Calculated properties

- Bi2Se2Te, two-dimensional (2D) nanosheet: RPBE valence band maximum below the vacuum level 5.91 eV
- NbWSe4 [C2/m]: vdW-DF2 (remark: doubtful) average DOS within approximately ±0.4 eV of the Fermi level 0.469 states/eV per atom
- RuCo3Si8 [C2/m]: rSCAN (remark: doubtful: it includes the strain energy of another functional's geometry) heat of formation -0.35 eV per atom
- SrCdRuO4 [I4mm]: DFT-PBE (remark: doubtful: it includes the strain energy of another functional's geometry) heat of formation -1.43 eV per atom